Simulation summary

Zn-doped SiO2 glass (18 cation % Zn); DFT-r2SCAN (remark: a learned potential made the glass); zero-frequency dielectric constant 5.10
Zr-Sr-O glass (cation ratio Zr:Sr = 61:39); DFT-r2SCAN (remark: a learned potential made the glass); zero-frequency dielectric constant 19.5